Computed values

TM predicts that Cl1 Cu1 I1 (space group C2/m, No. 12) has a density of states N(E) averaged over approximately E_F ± 0.2 eV of 0.500 states/eV per atom.

optPBE-vdW predicts that Co3 Sn4 (space group R-3m, No. 166) has a density of states N(E) averaged over approximately E_F ± 0.2 eV of 0.838 states/eV per atom.